Calculated properties

Q: What does GW (G0W0@r2SCAN) give for Ga₄B₃As₇ in R3m?
A: The calculated minimum direct band gap is 0.986 eV.

Q: What does SevenNet-l3i5 (machine-learned potential) give for TaYMgPbO₆ in F4̄3m (remark: without LO-TO splitting)?
A: The highest phonon wavenumber at q = 0 (without LO–TO splitting) is 820 1/cm.

Task: estimate the DFT-r2SCAN result for La3Cu2Sn4 in C2/m (+1% biaxial strain in the (100) plane).
Answer: longest La bond length in the first coordination shell 3.613 Å and (100) out-of-plane strain -0.788 %

Task: estimate the DFT (LDA) result for B20 NiSi (+4.5% shear strain between [001] and [110]).
Answer: average DOS within approximately ±0.2 eV of the Fermi level 0.340 states/eV per atom